formula & space group & system & method & theoretical E$_g$ (direct) [eV] \\
\hline
In$_3$Al$_2$AsSb$_4$(100) surface & C2 & film thickness 14.9 Å & HISS & 1.430 \\
HfSiC2 & Pmc21 & (010) surface, 6.2 Å film & evGW0@r2SCAN & 1.808 \\
Li$_3$Ba$_2$TaN$_4$(001) surface & C2/c & film thickness 14.4 Å & DFT (r2SCAN) & 1.940 \\
ZnAlSbTe(11$\bar{2}$0) surface & R3m & film thickness 4.3 Å & DFT (PBEsol) & 1.899 \\